Calculated properties

- O-vacancy defect near the interface of an amorphous HfO2 film on amorphous InGaZn4O7, mixed Ga/In/Zn coordination (1/1/2), 6.6 Å inside a-InGaZn4O7 from interface 2: r2SCAN (remark: one site in one model; one charge is only metastable; the glass itself may hold the carrier; a lower structure may be missing; the same calculation in HSE06 missed its lab check) defect level (+2/+1) above E_V of a-InGaZn4O7 2.19 eV, defect level (+2/0) above E_V of a-InGaZn4O7 1.63 eV
- an O vacancy near the interface of amorphous Al2O3 on amorphous InGaZn4O7, 3.7 Å into the amorphous InGaZn4O7 from interface 1, at a site bonded to 1 In + 3 Zn: HSE06 (remark: one site in one model; one charge is only metastable; the glass itself may hold the carrier; not converged with the cell's size; a lower structure may be missing; this method missed its lab check) defect level (+2/+1) above E_V of a-InGaZn4O7 2.48 eV, thermodynamic transition level (+2/+1), energy below the conduction band minimum of amorphous InGaZn4O7 0.00 eV, defect level (+2/+1) above E_V of a-Al2O3 2.23 eV, thermodynamic transition level (+2/+1), energy below the conduction band minimum of amorphous Al2O3 3.21 eV